Calculated properties

[PBE+U] tetragonal HfFeSr2O6 (I-4c2): largest local moment = 3.21 Bohr magnetons, μ_0M_s = 0.36 T, energetic preference for ferromagnetism over the lowest-lying alternative ordering = 1 meV per magnetic atom
[r2SCAN meta-GGA] orthorhombic CoFeHf (Imma): largest local moment = 2.51 Bohr magnetons, μ_0M_s = 0.80 T, Fermi-level spin polarization magnitude = 32 %
[r2SCAN meta-GGA] Ba2Cr(BO3)2 (C2/m): largest local moment = 2.99 Bohr magnetons, μ_0M_s = 0.00 T, energetic preference for ferromagnetism over the lowest-lying alternative ordering = -4 meV per magnetic atom
[r2SCAN+U+rVV10] monoclinic MoCsCl3 (C2/c): largest local moment = 2.74 Bohr magnetons, μ_0M_s = 0.00 T, energetic preference for ferromagnetism over the lowest-lying alternative ordering = -90 meV per magnetic atom
[r2SCAN meta-GGA] trigonal NiCo5 (P-3m1): largest local moment = 2.10 Bohr magnetons, μ_0M_s = 1.83 T, Fermi-level spin polarization magnitude = 63 %, energetic preference for ferromagnetism over the lowest-lying alternative ordering = 108 meV per magnetic atom
[r2SCAN meta-GGA] TlCrOF2 (P4/mmm): largest local moment = 2.28 Bohr magnetons, μ_0M_s = 0.00 T, energetic preference for ferromagnetism over the lowest-lying alternative ordering = -107 meV per magnetic atom
[r2SCAN meta-GGA] monoclinic Fe5B2 (C2/c): largest local moment = 2.55 Bohr magnetons, μ_0M_s = 1.98 T, Fermi-level spin polarization magnitude = 29 %, energetic preference for ferromagnetism over the lowest-lying alternative ordering = 157 meV per magnetic atom
[r2SCAN meta-GGA] NiMn2TaO6 (P1) (remark: the magnetic order is undecided): largest local moment = 3.97 Bohr magnetons, μ_0M_s = 0.00 T, energetic preference for ferromagnetism over the lowest-lying alternative ordering = -48 meV per magnetic atom
[r2SCAN meta-GGA] CsRuSe2 (C2/m): largest local moment = 1.11 Bohr magnetons, μ_0M_s = 0.00 T, energetic preference for ferromagnetism over the lowest-lying alternative ordering = -36 meV per magnetic atom
[r2SCAN+rVV10] rhombohedral RuNaCl6 (R-3m): largest local moment = 1.81 Bohr magnetons, μ_0M_s = 0.00 T, energetic preference for ferromagnetism over the lowest-lying alternative ordering = -9 meV per magnetic atom
[r2SCAN+U] orthorhombic CrBeO3 (Pnma): largest local moment = 1.95 Bohr magnetons, μ_0M_s = 0.54 T, Fermi-level spin polarization magnitude = 100 %, energetic preference for ferromagnetism over the lowest-lying alternative ordering = 16.4 meV per magnetic atom
[r2SCAN meta-GGA] monoclinic Fe2Zn7CaO10 (Cm): largest local moment = 3.26 Bohr magnetons, μ_0M_s = 0.00 T, Fermi-level spin polarization magnitude = 0.0 %, energetic preference for ferromagnetism over the lowest-lying alternative ordering = -26 meV per magnetic atom
[r2SCAN meta-GGA] rhombohedral FeCuAc2O6 (R-3): largest local moment = 3.46 Bohr magnetons, μ_0M_s = 0.29 T, Fermi-level spin polarization magnitude = 100 %, energetic preference for ferromagnetism over the lowest-lying alternative ordering = 119 meV per magnetic atom
[r2SCAN meta-GGA] Na2TcF6 (P-3m1): largest local moment = 1.71 Bohr magnetons, μ_0M_s = 0.00 T, energetic preference for ferromagnetism over the lowest-lying alternative ordering = -3 meV per magnetic atom
[r2SCAN+rVV10] monoclinic VFeF8 (P2_1): largest local moment = 3.98 Bohr magnetons, μ_0M_s = 0.00 T, energetic preference for ferromagnetism over the lowest-lying alternative ordering = -123 meV per magnetic atom
[HSE06 hybrid DFT] tetragonal InCuF6 (P4_2nm): largest local moment = 1.31 Bohr magnetons, μ_0M_s = 0.00 T